Calculations on gaseous Pd(NH2)(acac)⁺ (doublet, cation of: (acetylacetonato)(amido)palladium) with ωB97X-D3(BJ) yield an interatomic distance d(Pd-N) of 1.933 angstrom, a min. Pd-O distance (centre to ligand) of 1.918 angstrom, a max. central atom-ligand distance d(Pd-O) of 1.938 angstrom, a N-Pd-O bond angle (min.) of 87 degrees, a θ_max(N–Pd–O) of 177 degrees and an angle between two Pd–O bonds of 96 degrees.